Calculated properties

Within r²SCAN+rVV10, a (100)-oriented Th4GeAs3 surface (#221) is found to have a surface energy of 1.07 J/m2.

Within r²SCAN, the (10-17) surface of Hf3ZrC2 (R-3m) is found to have a surface energy of 2.45 J/m2.

a (110)-oriented chalcopyrite CdSnAs2 surface was studied in r²SCAN, where its surface energy equals 0.56 J/m2.

Within r²SCAN+U, a (311)-oriented double perovskite Sr2CoNbO6 surface (#225) (no spin) is found to have a surface energy of 1.58 J/m2.

a (110)-oriented CuAlSnS4 surface (#74) was studied in r²SCAN, where its surface energy equals 0.50 J/m2.

a (100)-oriented V3CrIr4 surface (#123) was studied in r²SCAN, where its surface energy equals 2.80 J/m2.

Within r²SCAN+rVV10, a (110)-oriented CuHg2InS4 surface (#82) is found to have a surface energy of 0.56 J/m2.

The (011) surface of Ca2Ga3 (Immm) was studied in r²SCAN, where its surface energy equals 0.73 J/m2.